DFT results

Calculations on a Ga atom (bonded to 5 O; to 4 O without the defect; 3.21 Å from the defect) at an O vacancy holding one H (charge -1; as H on metal; the missing O was bonded to 1 In, 1 Ga and 1 Zn; nearest metals In at 1.5 Å, Ga at 1.6 Å, Ga at 2.6 Å, Ga at 3.5 Å and Ga at 3.6 Å) in amorphous InGaZnO4 with LAK on r2SCAN geometries (remark: such values missed their lab check; a learned potential made the glass; the structure isn't a minimum in HSE06; metals trap two of the electrons, and in HSE06 such forms are almost never as stable as charge +1) yield a gallium-71 quadrupolar coupling C_Q of 12.7 MHz.